{"compound": "the gas-phase dissociative electron attachment e⁻ + EtCHO → CH2CHO + CH3⁻", "system": "parent molecule: propanal", "method": "r²SCAN-D4//ωB97X-D3(BJ)", "remark": "not checked against measurements", "reaction threshold energy from thermochemistry at 0 K [eV]": 3.29}
{"compound": "gas-phase dissociative electron attachment e⁻ + Ru(CO)2(CNMe) → Ru(CO)2⁻ + CNMe", "system": "CNMe: methyl isocyanide", "method": "r²SCAN-D4//ωB97X-D3(BJ)", "remark": "not checked against measurements", "reaction threshold energy from thermochemistry at 0 K [eV]": 0.51}
{"compound": "electron-induced dipolar dissociation of gaseous CF3CHFCHF2 into F⁻ and CF3CHFCHF⁺", "system": "parent molecule: 1,1,1,2,3,3-hexafluoropropane", "method": "B2GP-PLYP-D3(BJ)//ωB97X-D3(BJ)", "remark": "not checked against measurements", "reaction threshold energy from thermochemistry at 0 K [eV]": 10.55}
{"compound": "dissociation of gas-phase CH3CHF2 on electron capture into neutral H and a loose fragment complex of overall formula CHF2CH2⁻", "system": "parent molecule: 1,1-difluoroethane", "method": "ωB97M-V//ωB97X-D3(BJ)", "remark": "not checked against measurements", "reaction threshold energy from thermochemistry at 0 K [eV]": 2.55}
{"compound": "gas-phase dissociative ionization e⁻ + SiH3(dmae) → SiH2(dmae)⁺ + H + 2 e⁻", "system": "dmae: 2-dimethylaminoethoxo", "method": "CCSD(T)//ωB97X-D3(BJ)", "remark": "not checked against measurements", "reaction threshold energy from thermochemistry at 0 K [eV]": 8.19}
{"compound": "the gas-phase ion-pair formation e⁻ + ClOF → ClO⁺ + F⁻ + e⁻", "method": "CCSD(T)//ωB97X-D3(BJ)", "remark": "not checked against measurements", "reaction threshold energy from thermochemistry at 0 K [eV]": 9.00}
{"compound": "the gas-phase dissociative ionization e⁻ + SiF3O → SiOF2⁺ + F + 2 e⁻", "method": "CCSD(T)//ωB97X-D3(BJ)", "remark": "not checked against measurements", "reaction threshold energy from thermochemistry at 0 K [eV]": 15.86}
{"compound": "the gas-phase dissociative ionization e⁻ + AlH2Me → AlHMe⁺ + H + 2 e⁻", "method": "ωB97M-V//ωB97X-D3(BJ)", "remark": "not checked against measurements", "reaction threshold energy from thermochemistry at 0 K [eV]": 10.12}
{"compound": "the gas-phase dissociative ionization e⁻ + EtPO3H2 → PO(OH)2⁺ + C2H5 + 2 e⁻", "system": "parent molecule: ethylphosphonic acid", "method": "ωB97M-V//ωB97X-D3(BJ)", "remark": "not checked against measurements", "reaction threshold energy from thermochemistry at 0 K [eV]": 11.91}
{"compound": "gas-phase dissociative ionization e⁻ + Sr(C5Me5)2 → Sr(C5Me5) + C5Me5⁺ + 2 e⁻", "method": "B2GP-PLYP-D3(BJ)//ωB97X-D3(BJ)", "remark": "not checked against measurements", "reaction threshold energy from thermochemistry at 0 K [eV]": 10.26}
{"compound": "gas-phase ion-pair formation e⁻ + GaH2Me → GaHMe⁺ + H⁻ + e⁻", "method": "B2GP-PLYP-D3(BJ)//ωB97X-D3(BJ)", "remark": "not checked against measurements", "reaction threshold energy from thermochemistry at 0 K [eV]": 9.22}
{"compound": "the gas-phase ion-pair formation e⁻ + SO2H2 → S(O)H2⁺ + O⁻ + e⁻", "method": "PBE0-D3(BJ)//ωB97X-D3(BJ)", "remark": "not checked against measurements", "reaction threshold energy from thermochemistry at 0 K [eV]": 12.90}
{"compound": "the gas-phase dissociative electron attachment e⁻ + GeOI → GeI + O⁻", "method": "CCSD(T)//ωB97X-D3(BJ)", "remark": "not checked against measurements", "reaction threshold energy from thermochemistry at 0 K [eV]": 2.82}
{"compound": "electron-attachment-induced cleavage of vapor-phase AsHCl2 into neutral AsCl2 and the atomic hydrogen anion", "method": "r²SCAN-D4//ωB97X-D3(BJ)", "remark": "not checked against measurements", "reaction threshold energy from thermochemistry at 0 K [eV]": 1.98}
{"compound": "gas-phase negative ion formation via e⁻ + GaH2(PH3) → GaH(PH3)⁻ + H", "method": "CCSD(T)//ωB97X-D3(BJ)", "remark": "not checked against measurements", "reaction threshold energy from thermochemistry at 0 K [eV]": 1.75}
{"compound": "gas-phase negative ion formation via e⁻ + TeO2Br2 → TeOBr2⁻ + O", "method": "r²SCAN-D4//ωB97X-D3(BJ)", "remark": "not checked against measurements", "reaction threshold energy from thermochemistry at 0 K [eV]": -0.73}